r2SCAN run on Ba₂Sn(AsO₄)₂ [R-3m, No. 166], (10-11) surface finished: surface energy = 0.29 J/m2
the study of doping limits (r2SCAN, against HSE06's band edges) run on Mg(IO₃)₂ [P2₁, No. 4] finished: n-type doping limit below the conduction-band bottom = 1.17 eV, p-type doping limit above the valence-band top = 1.83 eV
r2SCAN run on Ta₄Nb₂C₅ (tantalum niobium carbide) [C2/m, No. 12], (10-1) surface, slab: large finished: adsorption energy of H by r2SCAN = -0.46 eV
r2SCAN run on Ta₃Al₂C (tantalum aluminum carbide) [P4₁32, No. 213], (110) surface finished: surface energy = 2.51 J/m2